alpha-quartz SiO2 (P3221), +1% uniaxial strain along [1-100] by PBE → lowest zone-centre optic mode frequency (negative when imaginary) 108.6 cm-1